Computed values

formula & space group & case & functional & average DOS within approximately ±0.4 eV of the Fermi level [states/eV per atom] \\
\hline
YCu2Zn & Pnma & neutral antisite yttrium on the copper sublattice (9-fold site), calculated in a cell of 32 atoms & HSE06 & 0.419 \\